LiFeO$_{3}$ in P1, v$_\text{O}$[0] center (site 6 of 6), cell size N$_{atoms}$ = 30 | GAM (remark: not the ground state) | M$_{tot}$ per cell 18 μB | largest on-site spin moment 2.989 μB